Compound	Symmetry	Method	Momentum relaxation time τm for holes [fs]	Mobility of holes in the c direction for tetragonal, trigonal or hexagonal symmetry [cm2/V·s]	Hole mobility μh along the most favorable axis, calculated with full matrix elements [cm2/V·s]	Thermopower magnitude at a hole density of 10¹⁸ cm⁻³ from the same model [uV/K]	m*_DOS,h (HSE06 bands) [mₑ]	μe ⊥ c (tetragonal, trigonal or hexagonal) [cm2/V·s]
tetragonal Zn₂GeSe₄	I-42m, #121	PBEsol, with HSE06's band energies	19	42	42	500	1.16	410
CuPN2	I-42d	PBEsol, with HSE06's band energies	23	13	17	670	5.90	740